rev-vdW-DF2//r2SCAN+rVV10 gives the removal of one surface atom as GaF(g) on F adsorbed on clean GaAs(110), coverage 11.8 nm⁻² (1.35 nm² slab cell) (remark: not checked against measurements; a rebuilt layer, which a real surface needn't reach; an upper bound) a ΔE$_{rem}$ (minimum over sites found, any ligands supplied by the surface) of 3.00 eV. r2SCAN+rVV10 predicts that the hydroxylated MgO(111) surface (13.1 bridging OH per nm²) after substitution of 1.1 OH per nm² with F (0.92 nm² slab cell) (remark: from a provisional projection) has an average Mg-O back-bond ICOHP before surface modification (bonds that stay intact, surface Mg that receives 1 added F) of -1.42 eV and a back-bond strength as mean ICOHP after modification, intact Mg–O bonds of surface Mg bonded to 1 added F of -1.43 eV. rev-vdW-DF2 predicts that Fe_Zr defect in a free-standing 1T-ZrSe$_2$ monolayer (remark: depends on the cell's size; a lower bound, as the guest's own compounds aren't counted; not checked against measurements) has an energy of formation when neutral, zirconium-rich, taking iron from its bcc crystal of 4.65 eV and an energy of formation when neutral, selenium-rich, taking iron from its bcc crystal of 0.76 eV. r2SCAN+rVV10 + harmonic transition-state theory on rescaled rev-vdW-DF2 geometries and vibrations predicts that outward migration of nitrogen at the Si/Ti-terminated (210) surface of TiSi (axes b < c < a, the most weakly bound atom of an adsorbed layer of 10.3 N atoms/nm² (10 per cell), with the others left on the surface, from its most stable site 2.15 to 4.3 Å deep to that up to 2.15 Å deep) (remark: not checked against measurements; the layer reconstructs the surface, and other reconstructions may be lower) has a log₁₀(k/s⁻¹) at 200 °C of 0.1, a log₁₀(k/s⁻¹) at 300 °C of 2.3 and a log₁₀(k/s⁻¹) at 400 °C of 3.9. PBEsol on HSE06 geometries predicts that the gallium-nitrogen pair (Ga$_{\mathrm{Zr}}$–N$_{\mathrm{O}}$) in monoclinic O$_2$Zr (space group P2$_1$/c) (charge +1, spin 1/2, on the O site with 3 Zr at a mean 2.09 Å, about C1 symmetry, nucleus: Zr with 7 O at 2.01 to 2.38 Å and 1 N at 2.95 Å, 2.95 Å from the atom with the most spin) (remark: this charge is never the stable one; the isotropic part is numerically unsure by about 3 MHz; the isotropic part lacks core polarization) has a ⁹¹Zr isotropic hyperfine coupling constant of -6.52 MHz. DFT-PBEsol predicts that the band of the antisymmetric C-H stretch of CH3 bonded to Ga (4 modes per cell) at the reacting site after the step Ga(CH3)3(g) → Ga(CH3)2* + CH3* (at two bonded surface atoms (bare Si and bare Si)) on Si(110) with adsorbed H covering the rest of the surface (1.3 nm² per periodic cell) (remark: the product may have lower forms) has a harmonic vibrational frequency (intensity-weighted average) of 3037 cm-1. LAK on r2SCAN geometries predicts that a Ga atom (neighbours O at 1.84, 1.85, 1.86 and 1.92 Å; nearest metal Zn at 2.82 Å; 4.86 Å from the defect) at an O vacancy with one H 3.6 Å away (charge 0; as H on metal; the missing O was bonded to 1 Ga and 3 Zn; the metals nearest to the vacant site are Zn at 1.4 Å, Ga at 1.8 Å, Ga at 3.2 Å, Zn at 3.4 Å and Ga at 3.6 Å) in a-InGaZnO (In:Ga:Zn = 1:3:2) (remark: a learned potential made the glass; this form is never the stable one in HSE06) has a site-projected s spin magnetisation (PAW sphere) of 0.004 electrons, a p-electron spin moment of the atom within its PAW sphere of 0.004 electrons and a d-orbital spin population in the atom's PAW sphere of 0.001 electrons. DD-PBE0 on HSE06 geometries gives Sr on Hf's site next to Ti on Hf's site in HfZrO4 (space group Pc) (polar orthorhombic phase, Hf and Zr in alternate (001) planes, charge -1, spin 1/2, about C1 symmetry, nucleus: Zr with 7 O at 2.02 to 2.40 Å, 2.1 Å from the atom with the most spin) (remark: this charge is never the stable one; the isotropic part lacks core polarization) a ⁹¹Zr dipolar hyperfine term T (A∥ = a$_{iso}$ + 2T) of 0.81 MHz. PBEsol on HSE06 geometries predicts that the gallium-vacancy pair (Ga$_{\mathrm{Al}}$–V$_{\mathrm{Al}}$) in alpha-Al$_2$O$_3$ (charge 0, spin 3/2, about C1 symmetry, nucleus: Al with 6 O at 1.82 to 1.98 Å, 4.69 Å from the atom with the most spin, mean of 2 alike) (remark: a state with opposed spins is lower; the ground state is unsure; the isotropic part lacks core polarization) has an isotropic hyperfine parameter a for ²⁷Al of -6.25 MHz and a ²⁷Al dipolar hyperfine coupling b (A$_∥$ = a$_{iso}$ + 2b) of 0.34 MHz. rev-vdW-DF2 on r2SCAN+rVV10 geometries predicts that one Sc adatom on free-standing monolayer h-BN with a tetravacancy (one N and its three neighbours removed) whose 6 rim atoms each hold one H (remark: the same calculation in r2SCAN+rVV10 missed its lab check) has a penetration transition-state energy vs. free atom of 0.15 eV and an energy of the penetration transition state referenced to the adatom on the pristine sheet of 0.69 eV. binary-encounter-Bethe (BEB) theory on G0W0 levels//ωB97X-D3(BJ) predicts that gaseous NbOBr (name: bromooxoniobium) (remark: not checked against measurements) has a total electron impact ionisation cross-section at 8 eV of 0.00464 Å², a total electron impact ionisation cross-section at 10 eV of 0.413 Å², a total electron impact ionisation cross-section at 12 eV of 1.25 Å², a total electron impact ionisation cross-section at 15 eV of 3.25 Å², a total electron impact ionisation cross-section at 20 eV of 5.98 Å² and a total electron impact ionisation cross-section at 30 eV of 9.13 Å². LC-ωPBE-D3(BJ)/SMD//B3LYP-D4 gives the aqueous cleavage of the Ti-O bond of Ti(OH)3-OTi(OH)3 (a cluster model of TiO2) by HF2⁻ (6 further explicit waters, etchant at 1 mol/L, a path on which the metal first binds the new group) (remark: this method missed its lab check; includes the metal's uptake of water; the metal may hold too few waters; forms with a further bridge, which can be much lower, were left out) a relative free energy of the product complex (PC) at 25 °C, with the sum of the isolated reactants set to zero of -33.8 kJ/mol. LC-ωPBE-D3(BJ)/SMD//B3LYP-D4 predicts that the reaction of the HF$_2$⁻ anion with Zr(OH)$_3$–OZr(OH)$_3$ (model compound for ZrO$_2$) that cleaves the Zr–O linkage in water (3 added explicit waters, c(etchant) = 1 mol/L, via initial addition of the new group to the metal) (remark: this method missed its lab check; includes the metal's uptake of water; the metal may hold too few waters; forms with a further bridge, which can be much lower, were left out) has a Gibbs energy change ΔG for forming the prereaction complex from the separated reactants at 25 °C of -52.4 kJ/mol, a free energy of the Zr–F bond-forming transition state TS1 relative to the isolated reactants at 25 °C of -37.9 kJ/mol, a ΔG(INT1) at 25 °C relative to separated reactants (scissile bond intact, incoming non-water ligand coordinated to the metal) of -108.9 kJ/mol, a G(TS2) − ΣG(isolated reactants) for the Zr–F bond-forming step at 25 °C of -75.4 kJ/mol, a Gibbs free energy change at 25 °C from the separated reactants to the second intermediate, with the bond intact and a new non-water ligand on the metal center of -147.6 kJ/mol and a Gibbs energy of the third transition state relative to the separated reactants (Zr-O forms and Zr-O breaks, 25 °C) of -97.1 kJ/mol. harmonic transition-state theory on r2SCAN+rVV10//rev-vdW-DF2 gives adsorbed Mo(C$_6$H$_6$) reacting with adsorbed O to give adsorbed Mo and adsorbed cyclo[CH(O)CHCHCHCHCH] on Mo(321) (remark: the same calculation in rev-vdW-DF2 missed its lab check on barriers; an adsorbate's ring lies on the surface, and has nearly left its metal; the barrier may be far too high, as the path may not begin at the reactant's lowest pose; the path's real top is probably higher; only an estimate, as no saddle converged) a log10 of the forward reaction rate per site in s⁻¹ at unit coverages and 200 °C of -16.9, a log10 of the forward reaction rate per site in s⁻¹ at unit coverages and 300 °C of -11.5 and a log10 of the forward reaction rate per site in s⁻¹ at unit coverages and 400 °C of -7.8. DFT-r2SCAN gives substitutional rhodium (Rh$_{\mathrm{Cu}}$) in Cu (space group Fm$\bar{3}$m) a net Bader charge of rhodium of -0.41 e, an atomic magnetic moment of rhodium of 0 Bohr magnetons, a trace of the relaxation volume tensor of 3.1 Å^3 and a closest Rh-Cu contact of 2.56 angstrom. DFT-PBEsol gives O$_2$Ti (space group I4$_1$/amd) (anatase-type lattice, tensile strain along [110] under uniaxial stress, other stresses relaxed) (remark: past the first instability in r2SCAN) a true stress in tension at 37.5% strain of 46.1 GPa, a true stress in tension at 40% strain of 46.5 GPa, a true stress in tension at 42.5% strain of 46.8 GPa, a true stress in tension at 45% strain of 46.6 GPa, a true stress in tension at 47.5% strain of 46.3 GPa and a true stress in tension at 50% strain of 45.8 GPa. RPBE ΔSCF on r2SCAN+rVV10 geometries predicts that a Hf atom (bonded to 3 N and C, and to 3 Co and Si of the surface) of intact adsorbed HfCp(NMe2)3 on pristine CoSi$_2$(111) terminated by a complete Si–Co–Si triple layer (adsorbate coverage of 0.91 per nm²) (remark: its lab check passed, but had no case like this; partly dissociated, with a bond stretched by over 18%; its calibration, in a metal, may not carry over; less sure for a transition metal in a compound) has an E$_B$(Hf 4f7/2) (E$_F$ = 0, calibrated to one experimental line) of 15.81 eV. DFT-HSE06 predicts that interstitial manganese (Mn$_{\mathrm{i}}$) in cristobalite-like GeSe$_2$ (space group I$\bar{4}$2d) (Δμ$_i$ = 0 for all elements, relative to the elemental phases) (remark: a lower state may be missing; a hybrid suits this metal reservoir poorly; not checked against measurements) has a formation energy with the Fermi level at midgap of -0.81 eV, a preferred defect charge q with the electron chemical potential at mid-gap of 2 e, a ΔE$_f$(q = +2) with the Fermi energy at the VBM of -3.26 eV, a ΔE$_f$(q = 0) with the Fermi energy at the VBM of -0.40 eV and a ΔE$_f$(q = -2) with the Fermi energy at the VBM of 3.75 eV. DFT-r2SCAN predicts that an O atom (bonded to 1 In and 2 Ga; 1.69 Å from the defect) at interstitial H (charge +1; as a hydroxyl; nearest metals Ga at 2.5 Å, In at 2.6 Å, Ga at 2.6 Å, In at 2.7 Å and In at 2.8 Å) in a-InGaZnO (In:Ga:Zn = 3:2:1) (remark: such values missed their lab check; a learned potential made the glass) has a C_Q (e²qQ/h) of ¹⁷O of 3.93 MHz and an EFG asymmetry parameter η of 0.76. r2SCAN ΔSCF on r2SCAN+rVV10 geometries predicts that a Si atom (in ClH2Si; bonded to 2 H and Cl, and to O of the surface) of reacted SiH2Cl2 (split into ClH2Si (on O) and Cl (on Zn)) on hydroxyl-covered wurtzite-type ZnO(0001) bearing 5.6 bridge-bonded OH groups per square nanometer (adsorbate coverage of 0.92 per nm²) (remark: not checked against measurements; the slab has an unscreened polarization field; other products may be lower) has a Si 2p3/2 core-level shift relative to Si bonded to 2 H and 2 Cl in gas-phase SiH$_2$Cl$_2$ of -3.85 eV, an initial-state term of the Si 2p3/2 BE shift against Si with bonds to 2 H and 2 Cl in SiH$_2$Cl$_2$ vapour of -2.63 eV and a relaxation part of the Si 2p3/2 XPS chemical shift relative to silicon bonded to 2 hydrogen and 2 chlorine atoms in gas-phase SiH$_2$Cl$_2$ of -1.22 eV. a mean-field microkinetic model on RPBE//rev-vdW-DF2 (worse than guessing on published processes) predicts that thermal ALD of Co on Co(0001) from Co(CO)3(NO), then HCOOH (doses: 10 Pa for 2 s then 100 Pa for 10 s, with 5 s purges) (remark: this model missed its lab check; the model has no sink for the precursor's carbon, so any that stays limits growth; near this end, growth that counts as self-limited may still rise with the dose) has a T$_{min}$ of the ALD window (scan range 50–400 °C) of 250 °C. r2SCAN+rVV10 gives a ferroelectric Pca2_1 ZrO$_2$(001) film sandwiched between W(110) electrodes under short-circuit conditions (8 cation planes thick, bcc W strained to fit the film, abrupt single-domain model, polarization counted from cubic fluorite, with 1/2 N added for each outermost cation at its top interface, polarized away from the top interface, at the interface that the polarization points away from) (remark: not checked against measurements) an interface distance d from the film's terminal cations to the electrode's first atomic layer of 2.95 angstrom, an intralayer buckling of the electrode's 1st layer of 0.17 angstrom, a σ$_{Bader}$ (electrode half next to the interface) of 7.60 e/nm², an average net charge on the film's outermost nitrogen atoms from Bader analysis of -1.41 e, an average net charge on the film's outermost oxygen atoms from Bader analysis of -1.23 e and a Δz$_{max}$ of the film's N beyond its outermost cations of 1.77 angstrom. r2SCAN+rVV10 with HSE06 band edges predicts that interstitial boron (B$_{\mathrm{i}}$) in antimonselite (Sb$_2$Se$_3$) (Δμ$_i$ = 0 for all elements, relative to the elemental phases) (remark: a lower state may be missing; not checked against measurements) has a formation energy with the Fermi level at midgap of 0.83 eV and a preferred defect charge q with the electron chemical potential at mid-gap of 1 e. DFT-r2SCAN predicts that indium interfacial diffusion at the coincidence-lattice interface of Ir(111) against O-terminated SiO$_2$ α-quartz (0001) (domain-matched at 13:4 surface unit cells, 13.9° twist, SiO$_2$ carrying strains of -0.4% and -0.4%) (remark: this method missed its lab check; an idealized interface; metastable, as the host can rebuild around the defect; may depend on the cell's width) has an E$_m$(In_i) along [$\bar{1}$01], interstitial or interstitialcy of 1.72 eV and an E$_m$(In_i) along [1$\bar{2}$1], interstitial or interstitialcy of 1.72 eV.